Computed values

DFT (LDA) run on SnF2 [P41212], P212121 before optimization (remark: doubtful: it includes the strain energy of another functional's geometry) finished: total-energy difference E − E_P41212 = 0.08 meV/atom
SevenNet-l3i5 (machine-learned potential) run on β-quartz GeO2 [P6222] finished: total-energy difference E − E_P41212 = 57.25 meV/atom